First-principles data

1. double perovskite Sr₂InTaO₆: DFT (r2SCAN) volumetric mass density 7.01 g cm⁻³, decomposition energy (negative if stable) -42 meV per atom, cohesive energy Ec 6.05 eV atom⁻¹
2. Sc₂Ti₂C₃ [No. 12]: DFT (r2SCAN) B0 151 GPa
3. Bi₂Nb₅O₄ [No. 139]: r2SCAN+rVV10 volume 17.7 Å3/atom
4. BaAlGeN₃ [No. 26], (110) surface plane: DD-RSH-CAM, as a correction to r2SCAN ionisation energy of the most stable surface (DD-RSH-CAM) 3.29 eV, EA (DD-RSH-CAM) -0.60 eV
5. MgCd₂Se₂S [No. 36]: r2SCAN+rVV10 volume 26.3 Å3/atom
6. KMo₅SeS₉ [No. 2]: DFT (r2SCAN) E_form -0.93 eV atom⁻¹
7. MgZn₂As₂ [No. 164], (101̄1) surface plane: DFT (r2SCAN) ionization potential 4.27 eV
8. Zr₃TiO₈ [No. 121]: DFT (r2SCAN) calculated band gap Eg 3.88 eV
9. CsNb₃O₆ [No. 148]: r2SCAN+rVV10 volume 16.9 Å3/atom
10. Ni5MnO6 [P-3m1]: r2SCAN+U volume 9.4 Å3/atom
11. V₄Mn₂CoSi [No. 166]: DFT (r2SCAN) volumetric mass density 6.38 g cm⁻³, decomposition energy (negative if stable) 162 meV per atom, cohesive energy Ec 4.52 eV atom⁻¹, density of states at the Fermi energy 0.62 per eV per atom
12. zirconium tungstomolybdate [No. 4]: r2SCAN+rVV10 volume 12.7 Å3/atom